Computed values

InGaZnO4 [P2/m], Li on Zn's site, Ga and Zn ordered in rows, charge 0, spin 1/2, about C1 symmetry, nucleus: Zn with 4 O at 1.97 to 2.03 Å, 2.03 Å from the atom with the most spin
functional: PBEsol on HSE06 geometries
⁶⁷Zn electric quadrupole coupling e²qQ/h: 9.59 MHz
atomic spin population (Voronoi partitioning): 0.013 electrons

ligand-exchange equilibrium [Hf(OH)2(H2O)6]²⁺ + C5H8O2 ⇌ [Hf(C5H7O2)(OH)(H2O)4]²⁺ + 3 H2O in water, ligand, in any protonation state: acetylacetonate
functional: r2SCAN-D4/SMD//B3LYP-D4 with 12 explicit outer waters
remark: not checked against measurements, and ωB97M-V/SMD's mean absolute error on binding constants is 1.8 log units
decimal logarithm of the equilibrium constant K at 25 °C: 10.6